Computed values

rhombohedral silicon phosphide (SiP) (space group No. 166) (under biaxial strain of -1% in the (0001) plane) was studied in PBEsol on HSE06 bands+SOC, where its electron mobility at 300 K (mean over directions) equals 252.7 cm²/(V s), its electron mobility at 300 K (in the strained plane, on average) equals 200.2 cm²/(V s) and its electron mobility at 300 K (normal to the strained plane) equals 357.7 cm²/(V s). Within PBEsol on HSE06 bands+SOC, tetragonal MgO4SrZn2 (space group No. 121) is found to have an electron mobility at 300 K (mean over directions) of 146.5 cm²/(V s), an electron mobility at 300 K (in the basal plane) of 160.6 cm²/(V s) and an electron mobility at 300 K (along c) of 118.3 cm²/(V s).